Computed values

HSE06 (partly with r2SCAN force constants) + T-matrix and Boltzmann transport gives Mo on Hf's site in monoclinic HfO2 (P21/c) (charge +2, no free-carrier scattering, 1e20 defects/cm³, averaged over directions) (remark: the same calculation in r2SCAN missed its lab check on dopants that give free carriers; the defect's scattering is probably a little low; the host's anharmonic force constants fit less well than usual) a reduction of the lattice thermal conductivity at 300 K of 12 % and an added thermal resistivity at 300 K of 11 m K/kW.
PBEsol (partly with r2SCAN force constants) + T-matrix and Boltzmann transport predicts that interstitial F (F_{i}) in ZnO (charge -1, no free-carrier scattering, 1e20 defects/cm³, averaged over directions) (remark: the same calculation in r2SCAN missed its lab check on dopants that give free carriers; the defect's scattering is probably a little low) has a reduction of the lattice thermal conductivity at 300 K of 22 % and an added thermal resistivity at 300 K of 6.1 m K/kW.
HSE06 (partly with r2SCAN force constants) + T-matrix and Boltzmann transport predicts that substitutional B on the In site (B_{In}) in InAs (neutral, 1e20 defects/cm³) (remark: the same calculation in r2SCAN missed its lab check) has a reduction of the lattice thermal conductivity at 300 K of 38 % and an added thermal resistivity at 300 K of 22 m K/kW.
PBEsol (partly with r2SCAN force constants) + T-matrix and Boltzmann transport gives S on Ge's site in diamond-cubic Ge (Fd-3m) (neutral, 1e20 defects/cm³) (remark: the same calculation in r2SCAN missed its lab check; rough, as its electronic state depends on the k-points; the host's gap nearly or wholly closes in this functional; the force constants are rough) a reduction of the lattice thermal conductivity at 300 K of 39 % and an added thermal resistivity at 300 K of 13 m K/kW.
PBEsol (partly with r2SCAN force constants) + T-matrix and Boltzmann transport predicts that substitutional Ge on the P site (Ge_{P}) in zincblende AlP (F-43m) (charge -1, no free-carrier scattering, 1e20 defects/cm³) (remark: the same calculation in r2SCAN missed its lab check on dopants that give free carriers; the defect's scattering is probably a little low) has a reduction of the lattice thermal conductivity at 300 K of 42 % and an added thermal resistivity at 300 K of 8.8 m K/kW.
HSE06 (partly with r2SCAN force constants) + T-matrix and Boltzmann transport gives B incorporated on the Zn sublattice in ZnInGaO4 (R3m, no. 160) (modeled as ordered, 1 x 10^20 defects per cm^3 of charge +1, ignoring phonon scattering by free carriers, mean over all directions) (remark: the same calculation in r2SCAN missed its lab check on dopants that give free carriers; the defect's scattering is probably a little low; the real, disordered material conducts heat much less well; probably a little high, from the phonon mesh) a reduction of the lattice thermal conductivity at 300 K of 26 % and an added thermal resistivity at 300 K of 14 m K/kW.
r2SCAN + T-matrix and Boltzmann transport gives substitutional P on the In site (P_{In}) in bixbyite In2O3 (C2-symmetric In site, charge +2, no free-carrier scattering, 1e20 defects/cm³) (remark: this method missed its lab check on dopants that give free carriers; the defect's scattering is probably a little low) a reduction of the lattice thermal conductivity at 300 K of 38 % and an added thermal resistivity at 300 K of 45 m K/kW.
HSE06 (partly with r2SCAN force constants) + T-matrix and Boltzmann transport predicts that interstitial Si (Si_{i}) in cubic BP (neutral, 1e20 defects/cm³) (remark: the same calculation in r2SCAN missed its lab check; from a small supercell, whose images affect the defect strongly) has a reduction of the lattice thermal conductivity at 300 K of 66 % and an added thermal resistivity at 300 K of 3.6 m K/kW.
PBEsol (partly with r2SCAN force constants) + T-matrix and Boltzmann transport gives interstitial F (F_{i}) in alpha-Al2O3 (charge -1, no free-carrier scattering, 1e20 defects/cm³, averaged over directions) (remark: the same calculation in r2SCAN missed its lab check on dopants that give free carriers; the defect's scattering is probably a little low) a reduction of the lattice thermal conductivity at 300 K of 16 % and an added thermal resistivity at 300 K of 5.2 m K/kW.
HSE06 (partly with r2SCAN force constants) + T-matrix and Boltzmann transport predicts that interstitial Ni (Ni_{i}) in AlSb (neutral, 1e20 defects/cm³) (remark: the same calculation in r2SCAN missed its lab check) has a reduction of the lattice thermal conductivity at 300 K of 55 % and an added thermal resistivity at 300 K of 18 m K/kW.
HSE06 (partly with r2SCAN force constants) + T-matrix and Boltzmann transport predicts that a substitutional vanadium dopant in Si (charge -1, 2 unpaired electrons, no free-carrier scattering, 1e20 defects/cm³) (remark: the same calculation in r2SCAN missed its lab check on dopants that give free carriers; leaves out scattering by the defect's spin or reorientation; from a small supercell, whose images affect the defect strongly) has a reduction of the lattice thermal conductivity at 300 K of 50 % and an added thermal resistivity at 300 K of 5.7 m K/kW.
HSE06 (partly with r2SCAN force constants) + T-matrix and Boltzmann transport predicts that substitutional Pt on the C site (Pt_{C}) in 4H-SiC (4H polytype, quasi-cubic (k) C site, neutral, 1e20 defects/cm³, averaged over directions) (remark: the same calculation in r2SCAN missed its lab check; from a small supercell, whose images affect the defect strongly) has a reduction of the lattice thermal conductivity at 300 K of 75 % and an added thermal resistivity at 300 K of 6.5 m K/kW.
r2SCAN + T-matrix and Boltzmann transport predicts that substitutional As on the B site (As_{B}) in c-BN (charge +2, no free-carrier scattering, 1e20 defects/cm³) (remark: this method missed its lab check on dopants that give free carriers; the defect's scattering is probably a little low) has a reduction of the lattice thermal conductivity at 300 K of 58 % and an added thermal resistivity at 300 K of 1.7 m K/kW.
HSE06 (partly with r2SCAN force constants) + T-matrix and Boltzmann transport gives substitutional C on the Be site (C_{Be}) in wurtzite BeO (charge -4, C relaxed off the site, like an interstitial beside a vacancy, no free-carrier scattering, 1e20 defects/cm³, averaged over directions) (remark: the same calculation in r2SCAN missed its lab check on dopants that give free carriers; the defect's scattering is probably a little low) a reduction of the lattice thermal conductivity at 300 K of 75 % and an added thermal resistivity at 300 K of 7.9 m K/kW.
PBEsol (partly with r2SCAN force constants) + T-matrix and Boltzmann transport predicts that interstitial Mn (Mn_{i}) in diamond (C) (charge +1, no free-carrier scattering, 1e20 defects/cm³) (remark: the same calculation in r2SCAN missed its lab check on dopants that give free carriers; from a small supercell, whose images affect the defect strongly; rough, as a distortion around the defect is nearly unstable) has a reduction of the lattice thermal conductivity at 300 K of 86 % and an added thermal resistivity at 300 K of 2.6 m K/kW.
r2SCAN + T-matrix and Boltzmann transport predicts that F on P's site in zinc-blende GaP (F-43m) (neutral, F relaxed off the site, like an interstitial beside a vacancy, 1e20 defects/cm³) (remark: this method missed its lab check) has a reduction of the lattice thermal conductivity at 300 K of 69 % and an added thermal resistivity at 300 K of 21 m K/kW.
HSE06 (partly with r2SCAN force constants) + T-matrix and Boltzmann transport predicts that Li on Al's site in zinc-blende AlAs (F-43m) (charge -2, no free-carrier scattering, 1e20 defects/cm³) (remark: the same calculation in r2SCAN missed its lab check on dopants that give free carriers; the defect's scattering is probably a little low; the change in the bonds probably reaches beyond the atoms calculated) has a reduction of the lattice thermal conductivity at 300 K of 61 % and an added thermal resistivity at 300 K of 16 m K/kW.
HSE06 (partly with r2SCAN force constants) + T-matrix and Boltzmann transport gives substitutional P on the Al site (P_{Al}) in AlN (charge -2, P relaxed off the site, no free-carrier scattering, 1e20 defects/cm³, averaged over directions) (remark: the same calculation in r2SCAN missed its lab check on dopants that give free carriers; the defect's scattering is probably a little low) a reduction of the lattice thermal conductivity at 300 K of 71 % and an added thermal resistivity at 300 K of 7.4 m K/kW.
r2SCAN + T-matrix and Boltzmann transport predicts that substitutional Ni on the Ga site (Ni_{Ga}) in GaAs (charge -1, 2 unpaired electrons, no free-carrier scattering, 1e20 defects/cm³) (remark: this method missed its lab check on dopants that give free carriers; the defect's scattering is probably a little low; leaves out scattering by the defect's spin or reorientation) has a reduction of the lattice thermal conductivity at 300 K of 50 % and an added thermal resistivity at 300 K of 23 m K/kW.
r2SCAN + T-matrix and Boltzmann transport gives substitutional C on the Si site (C_{Si}) in zincblende Ge0.5Si0.5 (F-43m) (ordered model, neutral, 1e20 defects/cm³) (remark: this method missed its lab check; the real, disordered material conducts heat much less well) a reduction of the lattice thermal conductivity at 300 K of 29 % and an added thermal resistivity at 300 K of 3.2 m K/kW.
PBEsol (partly with r2SCAN force constants) + T-matrix and Boltzmann transport gives interstitial Cu (Cu_{i}) in cubic BAs (F-43m) (charge +1, no free-carrier scattering, 1e20 defects/cm³) (remark: the same calculation in r2SCAN missed its lab check on dopants that give free carriers) a reduction of the lattice thermal conductivity at 300 K of 88 % and an added thermal resistivity at 300 K of 5.8 m K/kW.
PBEsol (partly with r2SCAN force constants) + T-matrix and Boltzmann transport gives a vacancy on the O sublattice of corundum-type Ga2O3 (charge +2, no free-carrier scattering, 1e20 defects/cm³, averaged over directions) (remark: the same calculation in r2SCAN missed its lab check on dopants that give free carriers; the defect's scattering is probably a little low; the change in the bonds probably reaches beyond the atoms calculated; a lower structure may have been missed; this charge state may not be the stable one) a reduction of the lattice thermal conductivity at 300 K of 14 % and an added thermal resistivity at 300 K of 11 m K/kW.
PBEsol (partly with r2SCAN force constants) + T-matrix and Boltzmann transport gives substitutional Si on the Sn site (Si_{Sn}) in tetragonal rutile SnO2 (neutral, 1e20 defects/cm³, averaged over directions) (remark: the same calculation in r2SCAN missed its lab check) a reduction of the lattice thermal conductivity at 300 K of 18 % and an added thermal resistivity at 300 K of 5.8 m K/kW.
r2SCAN + T-matrix and Boltzmann transport gives substitutional Ge on the Mg site (Ge_{Mg}) in MgO (neutral, 1e20 defects/cm³) (remark: this method missed its lab check) a reduction of the lattice thermal conductivity at 300 K of 24 % and an added thermal resistivity at 300 K of 5.8 m K/kW.
r2SCAN + T-matrix and Boltzmann transport predicts that substitutional Se on the N site (Se_{N}) in β-Si3N4 (2c (on the threefold axis) N site, charge +1, no free-carrier scattering, 1e20 defects/cm³, averaged over directions) (remark: this method missed its lab check on dopants that give free carriers; the defect's scattering is probably a little low; this method makes the pure crystal's conductivity far too high; a defect's relative effect may be much too large) has a reduction of the lattice thermal conductivity at 300 K of 58 %.
PBEsol (partly with r2SCAN force constants) + T-matrix and Boltzmann transport predicts that substitutional Gd on the Ga site (Gd_{Ga}) in GaN (neutral, 1e20 defects/cm³, averaged over directions) (remark: the same calculation in r2SCAN missed its lab check; from a small supercell, whose images affect the defect strongly) has a reduction of the lattice thermal conductivity at 300 K of 59 % and an added thermal resistivity at 300 K of 6.3 m K/kW.